Relaxed structures from a DFT study of interstitial Cu at the Ga core of the 30° Shockley partial in GaP (F-43m)

They can include metastable forms and reference structures, such as a clean host or a free molecule. Learned potentials proposed many of the starting structures, and made any amorphous part.

The defect in the perfect supercell (CuGa288P288, charge -1), relaxed in r2SCAN:
577
Lattice="20.0321 -18.8864 0 20.0321 18.8864 0 0 0 15.4207" pbc="T T T"
P 20.035 -16.526 0.004
Ga 22.261 -15.739 0.004
P 15.582 -13.379 0.004
P 22.261 -13.379 0.004
Ga 17.808 -12.592 0.004
Ga 24.487 -12.592 0.005
P 11.13 -10.231 0.004
P 17.807 -10.232 0.005
P 24.485 -10.231 0.004
Ga 13.356 -9.444 0.004
Ga 20.034 -9.444 0.004
Ga 26.712 -9.444 0.004
P 13.356 -7.084 0.004
P 20.031 -7.083 0.003
P 26.71 -7.082 0.003
Ga 8.905 -6.296 0.004
Ga 15.582 -6.298 0.005
Ga 22.256 -6.296 0.003
P 8.906 -3.936 0.005
P 15.579 -3.938 0.006
P 22.249 -3.935 0
P 35.62 -3.935 0
Ga 17.804 -3.15 0.005
Ga 4.458 -3.148 0.002
Ga 11.132 -3.15 0.005
P 4.455 -0.788 0.004
P 11.132 -0.79 0.004
P 17.808 -0.789 0.004
P 24.482 -0.786 0
P 31.162 -0.787 0.002
P 37.842 -0.787 0.003
Ga 0.003 -0.001 0.004
Ga 6.681 -0.001 0.004
Ga 13.358 -0.006 0.004
Ga 20.033 -0.001 0.003
Ga 33.388 -0.002 0.002
P 6.681 2.359 0.005
P 13.358 2.353 0.004
P 20.033 2.36 0.003
P 33.389 2.36 0.002
Ga 8.907 3.145 0.005
Ga 15.583 3.144 0.003
Ga 22.258 3.148 0.003
Ga 28.934 3.15 0
Ga 35.614 3.146 0.003
P 8.906 5.506 0.004
P 15.584 5.505 0.002
P 22.259 5.509 0.003
P 28.935 5.511 0.002
Ga 11.134 6.29 0.003
Ga 17.809 6.294 0.002
Ga 24.483 6.3 0.003
Ga 31.161 6.295 0.002
P 11.133 8.65 0.002
P 17.81 8.655 0.002
P 24.484 8.66 0.004
Ga 13.358 9.44 0.004
Ga 20.035 9.443 0.002
Ga 26.71 9.444 0.004
P 13.358 11.802 0.002
P 20.037 11.803 0.002
P 26.712 11.805 0.004
Ga 15.584 12.591 0.003
Ga 22.262 12.592 0.002
P 22.267 14.953 0.002
Ga 17.813 15.738 0.001
Ga 18.922 -15.741 1.931
P 18.921 -13.379 1.932
P 25.6 -13.38 1.932
Ga 14.47 -12.592 1.931
Ga 21.148 -12.592 1.932
P 14.469 -10.231 1.931
P 21.147 -10.232 1.931
P 27.825 -10.232 1.931
Ga 10.018 -9.444 1.931
Ga 16.695 -9.445 1.932
Ga 23.372 -9.444 1.932
P 10.018 -7.083 1.932
P 16.695 -7.084 1.933
P 23.367 -7.083 1.929
P 30.056 -7.091 1.918
Ga 12.244 -6.297 1.932
Ga 18.92 -6.296 1.931
Ga 25.589 -6.294 1.925
Ga 32.278 -6.297 1.93
P 5.568 -3.935 1.931
P 12.243 -3.937 1.933
P 18.917 -3.936 1.931
P 25.578 -3.934 1.922
P 32.286 -3.936 1.916
Ga 14.468 -3.15 1.933
Ga 7.793 -3.149 1.932
Ga 21.141 -3.148 1.929
Ga 27.79 -3.123 1.885
Ga 34.512 -3.149 1.927
P 1.118 -0.788 1.931
P 7.793 -0.789 1.933
P 14.47 -0.79 1.933
P 21.145 -0.787 1.93
P 27.816 -0.768 1.92
P 34.503 -0.788 1.93
Ga 3.342 -0.001 1.931
Ga 10.019 -0.003 1.931
Ga 16.695 -0.002 1.931
Ga 23.37 0.001 1.928
Ga 30.045 0.007 1.924
Ga 36.73 -0.001 1.931
P 3.342 2.36 1.932
P 10.02 2.357 1.931
P 16.695 2.359 1.931
P 23.37 2.361 1.929
P 30.047 2.365 1.927
P 36.729 2.36 1.93
Ga 5.568 3.146 1.932
Ga 12.247 3.14 1.93
Ga 18.92 3.147 1.93
Ga 32.276 3.147 1.929
Ga 25.595 3.152 1.927
P 12.248 5.499 1.929
P 18.921 5.508 1.93
P 25.596 5.512 1.929
P 32.276 5.508 1.93
Ga 7.794 6.292 1.932
Ga 14.472 6.29 1.929
Ga 21.146 6.296 1.931
Ga 27.823 6.296 1.93
P 14.472 8.65 1.928
P 21.147 8.656 1.931
P 27.824 8.656 1.931
Ga 10.021 9.434 1.93
Ga 16.697 9.442 1.93
Ga 23.372 9.445 1.931
P 16.701 11.803 1.927
P 23.373 11.805 1.931
Ga 18.926 12.59 1.928
Ga 25.599 12.591 1.931
P 18.932 14.951 1.925
Ga 21.155 15.738 1.927
Ga 28.918 -6.322 3.826
P 28.921 -3.923 3.831
P 35.635 -3.935 3.847
Ga 31.181 -3.123 3.826
P 13.371 11.794 3.846
P 20.035 -16.526 3.859
Ga 22.26 -15.74 3.86
P 15.584 -13.377 3.859
P 22.26 -13.38 3.86
Ga 17.809 -12.591 3.86
Ga 24.486 -12.594 3.861
P 11.13 -10.231 3.859
P 17.809 -10.23 3.86
P 24.484 -10.235 3.86
Ga 26.709 -9.453 3.86
Ga 13.356 -9.444 3.859
Ga 20.035 -9.444 3.86
P 13.356 -7.084 3.86
P 20.034 -7.083 3.859
P 26.696 -7.091 3.854
Ga 8.905 -6.296 3.859
Ga 15.582 -6.297 3.86
Ga 22.26 -6.295 3.859
P 8.905 -3.936 3.86
P 15.581 -3.937 3.861
P 22.253 -3.935 3.856
Ga 4.454 -3.148 3.858
Ga 11.131 -3.149 3.86
Ga 17.807 -3.15 3.859
Ga 24.475 -3.147 3.853
P 4.454 -0.788 3.859
P 11.131 -0.789 3.86
P 17.808 -0.789 3.859
P 24.483 -0.786 3.857
P 31.165 -0.77 3.853
P 37.843 -0.787 3.858
Ga 0.003 0 3.857
Ga 6.679 -0.002 3.86
Ga 13.357 -0.003 3.86
Ga 20.033 -0.001 3.858
Ga 26.706 0.008 3.852
Ga 33.395 0.004 3.858
P 6.679 2.358 3.861
P 13.358 2.356 3.86
P 20.033 2.36 3.858
P 26.708 2.366 3.854
P 33.391 2.364 3.857
Ga 8.905 3.144 3.858
Ga 15.583 3.145 3.859
Ga 22.259 3.147 3.858
Ga 28.935 3.147 3.857
Ga 35.617 3.15 3.858
P 8.906 5.504 3.859
P 15.584 5.505 3.859
P 22.259 5.508 3.858
P 28.936 5.509 3.858
Ga 11.133 6.284 3.856
Ga 17.809 6.294 3.858
Ga 24.484 6.297 3.857
Ga 31.162 6.295 3.858
P 11.137 8.639 3.851
P 17.81 8.654 3.858
P 24.485 8.658 3.858
Ga 13.36 9.434 3.855
Ga 20.034 9.443 3.858
Ga 26.71 9.443 3.858
P 20.035 11.804 3.858
P 26.711 11.804 3.859
Ga 15.592 12.591 3.853
Ga 22.259 12.592 3.858
P 22.262 14.952 3.858
Ga 17.82 15.739 3.853
Ga 18.925 -15.735 5.787
P 18.924 -13.376 5.787
P 25.594 -13.386 5.789
Ga 14.47 -12.592 5.787
Ga 21.149 -12.59 5.787
P 14.469 -10.231 5.787
P 21.148 -10.229 5.787
P 27.815 -10.247 5.786
Ga 10.017 -9.444 5.786
Ga 16.696 -9.445 5.787
Ga 23.375 -9.444 5.789
P 10.018 -7.083 5.787
P 16.695 -7.084 5.787
P 23.372 -7.082 5.787
P 30.051 -7.113 5.787
Ga 12.243 -6.297 5.787
Ga 18.921 -6.296 5.787
Ga 25.597 -6.296 5.786
Ga 32.313 -6.323 5.786
Cu 30.045 -4.725 5.771
P 5.568 -3.935 5.786
P 12.244 -3.936 5.787
P 18.919 -3.935 5.787
P 25.576 -3.935 5.786
P 32.3 -3.928 5.785
Ga 14.469 -3.15 5.788
Ga 7.793 -3.149 5.787
Ga 21.144 -3.148 5.786
Ga 27.781 -3.118 5.783
Ga 34.557 -3.132 5.782
P 1.114 -0.789 5.787
P 7.793 -0.789 5.787
P 14.47 -0.79 5.787
P 21.145 -0.787 5.786
P 27.817 -0.766 5.784
P 34.514 -0.773 5.784
Ga 3.34 -0.003 5.787
Ga 10.018 -0.002 5.787
Ga 16.696 -0.002 5.787
Ga 23.371 0 5.785
Ga 30.05 0.001 5.785
Ga 36.735 0.005 5.786
P 3.339 2.356 5.786
P 10.019 2.358 5.787
P 16.695 2.358 5.787
P 23.37 2.361 5.785
P 30.049 2.361 5.785
P 36.732 2.366 5.785
Ga 5.563 3.141 5.789
Ga 12.246 3.143 5.787
Ga 18.921 3.146 5.786
Ga 25.596 3.149 5.784
Ga 32.277 3.146 5.785
P 12.245 5.503 5.787
P 18.921 5.507 5.786
P 25.596 5.51 5.785
P 32.276 5.508 5.786
Ga 7.789 6.285 5.786
Ga 14.469 6.291 5.787
Ga 21.146 6.295 5.785
Ga 27.823 6.295 5.785
P 14.47 8.653 5.786
P 21.147 8.656 5.785
P 27.823 8.656 5.786
Ga 10.021 9.382 5.791
Ga 16.696 9.442 5.785
Ga 23.372 9.444 5.785
P 16.697 11.803 5.784
P 23.373 11.805 5.785
Ga 18.923 12.591 5.785
Ga 25.599 12.591 5.786
P 18.924 14.952 5.785
Ga 21.149 15.737 5.786
P 20.035 -16.526 7.715
Ga 22.26 -15.741 7.714
P 15.583 -13.377 7.714
P 22.259 -13.381 7.715
Ga 17.809 -12.591 7.715
Ga 24.484 -12.595 7.717
P 11.13 -10.231 7.714
P 17.809 -10.23 7.715
P 24.483 -10.235 7.715
Ga 26.709 -9.453 7.714
Ga 13.356 -9.444 7.714
Ga 20.035 -9.443 7.715
P 13.356 -7.084 7.714
P 20.033 -7.083 7.715
P 26.695 -7.092 7.718
Ga 8.904 -6.296 7.714
Ga 15.582 -6.297 7.715
Ga 22.259 -6.295 7.716
Ga 28.918 -6.324 7.744
P 8.905 -3.935 7.715
P 15.581 -3.937 7.715
P 22.253 -3.935 7.717
P 28.926 -3.927 7.727
P 35.633 -3.937 7.72
Ga 4.455 -3.148 7.714
Ga 11.131 -3.149 7.714
Ga 17.807 -3.15 7.715
Ga 24.475 -3.147 7.719
Ga 31.181 -3.124 7.741
P 4.454 -0.788 7.715
P 11.131 -0.789 7.715
P 17.808 -0.789 7.714
P 24.483 -0.787 7.714
P 31.166 -0.771 7.717
P 37.843 -0.787 7.714
Ga 0.003 0 7.715
Ga 6.68 -0.002 7.715
Ga 13.357 -0.003 7.715
Ga 20.034 -0.001 7.714
Ga 26.706 0.007 7.717
Ga 33.396 0.005 7.711
P 6.68 2.358 7.716
P 13.357 2.356 7.716
P 20.033 2.36 7.714
P 26.708 2.366 7.714
P 33.392 2.363 7.712
Ga 8.906 3.144 7.716
Ga 15.582 3.145 7.714
Ga 22.259 3.147 7.713
Ga 28.935 3.147 7.713
Ga 35.617 3.149 7.714
P 8.906 5.504 7.715
P 15.583 5.505 7.714
P 22.259 5.508 7.713
P 28.936 5.509 7.713
Ga 11.136 6.282 7.72
Ga 17.808 6.294 7.713
Ga 24.484 6.297 7.713
Ga 31.162 6.295 7.713
P 11.14 8.635 7.724
P 17.809 8.655 7.713
P 24.485 8.658 7.713
Ga 13.361 9.431 7.718
Ga 20.034 9.443 7.713
Ga 26.71 9.444 7.713
P 13.371 11.793 7.724
P 20.036 11.804 7.713
P 26.711 11.804 7.714
Ga 15.592 12.591 7.716
Ga 22.26 12.592 7.712
P 22.263 14.952 7.714
Ga 17.818 15.738 7.717
Ga 18.922 -15.741 9.642
P 18.921 -13.379 9.643
P 25.6 -13.38 9.643
Ga 14.47 -12.592 9.642
Ga 21.147 -12.593 9.642
P 14.469 -10.231 9.642
P 21.146 -10.232 9.643
P 27.825 -10.232 9.642
Ga 10.018 -9.444 9.641
Ga 16.695 -9.445 9.643
Ga 23.372 -9.445 9.643
P 10.018 -7.083 9.642
P 16.695 -7.084 9.642
P 23.367 -7.083 9.644
Ga 12.243 -6.297 9.642
Ga 18.92 -6.296 9.642
Ga 25.589 -6.295 9.647
Ga 32.278 -6.298 9.64
P 5.568 -3.935 9.642
P 12.243 -3.937 9.641
P 18.917 -3.936 9.643
P 25.578 -3.935 9.649
Ga 7.793 -3.149 9.643
Ga 14.468 -3.15 9.642
Ga 21.14 -3.148 9.644
Ga 34.512 -3.15 9.641
P 1.118 -0.788 9.642
P 7.793 -0.789 9.643
P 14.469 -0.79 9.642
P 21.145 -0.787 9.642
P 27.817 -0.772 9.647
P 34.503 -0.788 9.64
Ga 3.342 -0.001 9.643
Ga 10.019 -0.003 9.642
Ga 16.694 -0.002 9.642
Ga 23.37 0 9.643
Ga 30.045 0.006 9.645
Ga 36.73 -0.001 9.641
P 3.342 2.36 9.642
P 10.02 2.357 9.643
P 16.695 2.358 9.641
P 23.37 2.361 9.641
P 30.047 2.365 9.642
P 36.728 2.36 9.641
Ga 5.568 3.146 9.643
Ga 12.247 3.139 9.647
Ga 18.919 3.147 9.641
Ga 32.275 3.147 9.64
Ga 25.594 3.152 9.641
P 12.248 5.497 9.647
P 18.921 5.508 9.64
P 25.596 5.512 9.641
P 32.275 5.508 9.642
Ga 7.794 6.292 9.642
Ga 14.471 6.289 9.643
Ga 21.146 6.296 9.64
Ga 27.823 6.296 9.641
P 14.472 8.649 9.644
P 21.146 8.656 9.64
P 27.824 8.657 9.64
Ga 10.022 9.432 9.644
Ga 16.697 9.442 9.641
Ga 23.372 9.445 9.64
P 16.701 11.803 9.642
P 23.373 11.806 9.64
Ga 18.926 12.59 9.642
Ga 25.599 12.591 9.641
P 18.931 14.951 9.644
Ga 21.154 15.738 9.644
P 30.056 -7.094 9.654
P 32.286 -3.937 9.652
Ga 27.793 -3.129 9.674
P 20.036 -16.526 11.57
Ga 22.261 -15.74 11.57
P 15.582 -13.379 11.569
P 22.261 -13.379 11.57
Ga 17.808 -12.592 11.57
Ga 24.487 -12.592 11.571
P 11.13 -10.23 11.569
P 17.807 -10.232 11.57
P 24.486 -10.232 11.571
Ga 13.356 -9.444 11.569
Ga 20.033 -9.444 11.57
Ga 26.712 -9.444 11.569
P 13.356 -7.084 11.569
P 20.03 -7.083 11.571
P 26.71 -7.083 11.569
Ga 8.905 -6.296 11.569
Ga 15.581 -6.297 11.57
Ga 22.256 -6.295 11.571
Ga 28.936 -6.296 11.572
P 8.907 -3.936 11.57
P 15.578 -3.937 11.57
P 22.248 -3.934 11.573
P 28.937 -3.936 11.575
P 35.621 -3.935 11.569
Ga 17.803 -3.15 11.569
Ga 4.458 -3.148 11.57
Ga 11.132 -3.15 11.569
Ga 24.473 -3.149 11.573
Ga 31.161 -3.148 11.571
P 4.456 -0.787 11.57
P 11.132 -0.79 11.57
P 17.807 -0.789 11.569
P 24.483 -0.787 11.57
P 31.162 -0.787 11.567
P 37.842 -0.788 11.569
Ga 0.003 -0.001 11.569
Ga 6.68 -0.001 11.571
Ga 13.359 -0.006 11.572
Ga 20.032 -0.001 11.569
Ga 26.707 0.008 11.571
Ga 33.388 -0.002 11.567
P 6.681 2.359 11.571
P 13.359 2.352 11.572
P 20.032 2.36 11.568
P 26.706 2.369 11.57
P 33.388 2.36 11.568
Ga 8.907 3.146 11.569
Ga 15.584 3.143 11.571
Ga 22.258 3.147 11.568
Ga 28.934 3.15 11.569
Ga 35.614 3.146 11.569
P 8.906 5.506 11.57
P 15.585 5.504 11.57
P 22.259 5.509 11.567
P 28.935 5.511 11.569
Ga 11.133 6.289 11.572
Ga 17.809 6.294 11.569
Ga 24.483 6.3 11.567
Ga 31.161 6.295 11.569
P 11.133 8.649 11.571
P 17.81 8.654 11.568
P 24.485 8.66 11.567
Ga 13.357 9.44 11.568
Ga 20.035 9.442 11.569
Ga 26.711 9.444 11.568
P 13.358 11.802 11.569
P 20.037 11.803 11.57
P 26.712 11.804 11.568
Ga 15.584 12.59 11.567
Ga 22.262 12.592 11.569
P 22.266 14.952 11.571
Ga 17.813 15.738 11.57
Ga 18.922 -15.74 13.497
P 18.922 -13.379 13.498
P 25.6 -13.379 13.498
Ga 14.469 -12.593 13.497
Ga 21.148 -12.592 13.497
P 14.469 -10.232 13.497
P 21.147 -10.231 13.497
P 27.824 -10.232 13.497
Ga 10.017 -9.443 13.497
Ga 16.694 -9.445 13.498
Ga 23.373 -9.443 13.498
P 10.018 -7.083 13.497
P 16.692 -7.085 13.498
P 23.371 -7.082 13.497
P 30.05 -7.083 13.496
Ga 12.244 -6.297 13.497
Ga 18.916 -6.297 13.497
Ga 25.596 -6.294 13.495
Ga 32.274 -6.295 13.496
P 5.572 -3.936 13.496
P 12.243 -3.937 13.497
P 18.911 -3.936 13.497
P 25.594 -3.934 13.495
P 32.276 -3.936 13.495
Ga 14.468 -3.152 13.499
Ga 7.796 -3.149 13.497
Ga 21.132 -3.147 13.497
Ga 27.819 -3.145 13.493
Ga 34.503 -3.148 13.494
P 1.117 -0.788 13.497
P 7.794 -0.789 13.498
P 14.471 -0.793 13.498
P 21.143 -0.787 13.496
P 27.821 -0.784 13.495
P 34.502 -0.787 13.495
Ga 3.342 -0.001 13.497
Ga 10.02 -0.002 13.498
Ga 16.695 -0.004 13.497
Ga 23.367 0.002 13.495
Ga 30.047 0.001 13.495
Ga 36.728 -0.002 13.496
P 3.343 2.36 13.497
P 10.02 2.358 13.497
P 16.696 2.357 13.497
P 23.369 2.363 13.495
P 30.048 2.361 13.495
P 36.728 2.359 13.496
Ga 5.568 3.146 13.498
Ga 12.246 3.142 13.498
Ga 18.92 3.147 13.496
Ga 32.275 3.146 13.495
Ga 25.591 3.16 13.494
P 12.247 5.502 13.497
P 18.922 5.507 13.496
P 25.594 5.517 13.495
P 32.275 5.507 13.496
Ga 7.794 6.294 13.497
Ga 14.47 6.292 13.496
Ga 21.147 6.295 13.495
Ga 27.822 6.299 13.496
P 14.47 8.654 13.496
P 21.148 8.656 13.496
P 27.823 8.658 13.496
Ga 10.018 9.441 13.497
Ga 16.696 9.442 13.495
Ga 23.373 9.445 13.496
P 16.696 11.803 13.495
P 23.375 11.805 13.496
Ga 18.923 12.591 13.496
Ga 25.601 12.591 13.496
P 18.927 14.951 13.496
Ga 21.152 15.738 13.496
Ga 28.936 -6.294 15.419
P 28.937 -3.934 15.412
Ga 24.474 -3.148 15.418
Ga 31.161 -3.148 15.418
Ga 26.706 0.011 15.416
P 26.706 2.371 15.417
